DFT results

Ce2CoZrO6 in Fm-3m, #225
functional: r²SCAN
net magnetic moment μ: 0.53 μB/atom

Ba2HfPbO6 in P4/mmm
functional: SevenNet-0 (machine-learned potential)
G_VRH: 76.77 GPa
polycrystalline Young's modulus (Hill): 190.9 GPa
elastic tensor component C11: 243.0 GPa
elastic tensor component C12: 63.12 GPa
elastic tensor component C13: 64.17 GPa
elastic tensor component C33: 246.8 GPa